First-principles data

hexagonal Ta2Se3S [No. 187]; r2SCAN+rVV10; absolute local spin moment on Ta including SOC: 0.33 μB; total spin moment (SOC included): 1.33 μB per formula unit
Mn2Pd6Sn [P-1]; DFT (r2SCAN); absolute local spin moment on Mn including SOC: 4.13 μB
AgMnPuO6 [P-31c]; r2SCAN+U; absolute local spin moment on Mn including SOC: 2.61 μB; absolute local spin moment on Pu including SOC: 1.34 μB; total spin moment (SOC included): 3.94 μB per formula unit
orthorhombic Fe2CoPt3 [No. 65]; DFT (r2SCAN); absolute local spin moment on Fe including SOC: 3.31 μB; absolute local spin moment on Co including SOC: 2.18 μB; absolute local spin moment on Pt including SOC: 0.39 μB; total spin moment (SOC included): 9.59 μB per formula unit
NbW3Fe8 [P3m1]; DFT (r2SCAN); absolute local spin moment on Fe including SOC: 2.63 μB; total spin moment (SOC included): 20.49 μB per formula unit
orthorhombic CsCuPu2S4 [No. 63]; DFT (r2SCAN); absolute local spin moment on Pu including SOC: 4.53 μB; total spin moment (SOC included): 9.68 μB per formula unit
tetragonal MnFe2Ir [No. 139]; DFT (r2SCAN); absolute local spin moment on Mn including SOC: 3.55 μB; absolute local spin moment on Fe including SOC: 2.94 μB; absolute local spin moment on Ir including SOC: 0.33 μB; total spin moment (SOC included): 2.40 μB per formula unit
monoclinic Fe2CoRuSb8 [No. 10]; DFT (r2SCAN); absolute local spin moment on Fe including SOC: 1.39 μB; absolute local spin moment on Co including SOC: 0.76 μB; total spin moment (SOC included): 0.52 μB per formula unit
Gd3Os2O10 [P-1]; DFT (r2SCAN); absolute local spin moment on Gd including SOC: 6.84 μB; absolute local spin moment on Os including SOC: 0.47 μB
rhombohedral CoRh2PtAl4 [No. 166]; DFT (r2SCAN); absolute local spin moment on Co including SOC: 1.33 μB; absolute local spin moment on Rh including SOC: 0.21 μB; total spin moment (SOC included): 1.58 μB per formula unit
tetragonal La2Rh3IrSb4 [No. 115]; DFT (r2SCAN); absolute local spin moment on Ir including SOC: 0.28 μB; total spin moment (SOC included): 0.69 μB per formula unit
tetragonal Rb2PaO4 [No. 139]; DFT (r2SCAN); absolute local spin moment on O including SOC: 0.07 μB; total spin moment (SOC included): 0.35 μB per formula unit
tetragonal RhPt2Au [No. 123]; DFT (r2SCAN); absolute local spin moment on Rh including SOC: 1.02 μB; absolute local spin moment on Pt including SOC: 0.32 μB; total spin moment (SOC included): 1.61 μB per formula unit
C11H18EuI2N4O3 [P-1]; r2SCAN+rVV10; absolute local spin moment on Eu including SOC: 6.47 μB; total spin moment (SOC included): 6.98 μB per formula unit
Eu7Au3 [P63mc]; DFT (r2SCAN); absolute local spin moment on Eu including SOC: 6.88 μB; total spin moment (SOC included): 51.94 μB per formula unit
VTe4 [P4/nbm]; r2SCAN+rVV10; absolute local spin moment on V including SOC: 1.80 μB